Computed values

Q: What does r²SCAN give for Pd2Zn11 (space group I-43m)?
A: The energy of formation is -0.26 eV per atom.

Task: estimate the r²SCAN result for GaNi8Rh (space group Cmmm).
Answer: energy of formation -0.10 eV per atom

Q: What does r²SCAN+rVV10 give for Au7In3Pd8 (space group Cmmm)?
A: The energy of formation is -0.35 eV per atom.

Q: What does r²SCAN give for CuHf5Sn3 (space group P6_3/mcm)?
A: The energy of formation is -0.42 eV per atom.

Q: What does r²SCAN+rVV10 give for CaTe4Y2 (space group Pnma)?
A: The energy of formation is -1.57 eV per atom.

Task: estimate the r²SCAN result for KNaLa2V2O8 (space group P21/m).
Answer: energy of formation -2.96 eV per atom

Q: What does r²SCAN give for O7Re2 (space group P2_1/c)?
A: The energy of formation is -1.63 eV per atom.
Experiment gives O7Re2 (P212121) a formation enthalpy of -297.5 kcal/mol, or -1.433 eV/atom (298 K).

Q: What does r²SCAN give for Ca2O8TeW (space group P2/c)?
A: The energy of formation is -2.39 eV per atom.

Task: estimate the r²SCAN result for C4NSc8 (space group R-3m).
Answer: energy of formation -0.81 eV per atom

Task: estimate the r²SCAN+rVV10 result for Se2Ta3 (space group I4/mmm).
Answer: energy of formation -0.59 eV per atom

Task: estimate the r²SCAN result for In2Ni3Se (space group R-3m).
Answer: energy of formation -0.13 eV per atom

Task: estimate the r²SCAN+U+rVV10 result for CuHO5STl (space group P2_1/m).
Answer: energy of formation -1.29 eV per atom

Q: What does r²SCAN+rVV10 give for GaLa12Si5 (space group Immm)?
A: The energy of formation is -0.55 eV per atom.

Q: What does HSE06+D3 give for Cd2Li4Se7Si2Te (space group Pm)?
A: The energy of formation is -0.90 eV per atom.

Q: What does r²SCAN give for Ti16Ga7C8Br (space group P-6m2)?
A: The energy of formation is -0.85 eV per atom.

Task: estimate the r²SCAN+rVV10 result for MgNOSe3Y3 (space group P2_1/m).
Answer: energy of formation -2.30 eV per atom